Si2Cl6 adsorbed on the clean m-ZrO2(-111) surface, molecularly adsorbed at 0.75 per nm² | r2SCAN+rVV10 (remark: not checked against measurements; at best metastable, as a reacted form is lower in r2SCAN+rVV10) | adsorption energy (negative if bound): -2.05 eV